{"compound": "intermetallic MoSn2", "space_group": "P6222", "system": "r2SCAN structure", "method": "HSE06 + Boltzmann transport with a constant mean free path", "remark": "not checked against measurements", "three-axis average of the transverse orbital MR at a field-mean free path product of 100 T nm [%]": 1.8, "three-axis average of the transverse orbital MR at a field-mean free path product of 1000 T nm [%]": 66, "three-axis-averaged longitudinal orbital magnetoresistance at Bλ = 100 T·nm [%]": 0.67, "three-axis-averaged longitudinal orbital magnetoresistance at Bλ = 1000 T·nm [%]": 18}
{"compound": "AlN in the NaCl (B1) structure containing 8.33% boron and 8.33% lutetium on the metal sites", "system": "stress-free, one quasi-random Al40B4Lu4N48 cell", "method": "HSE06 on r2SCAN+rVV10 geometries", "remark": "this method missed its lab check", "calculated energy band gap (counting any defect levels) [eV]": 4.57}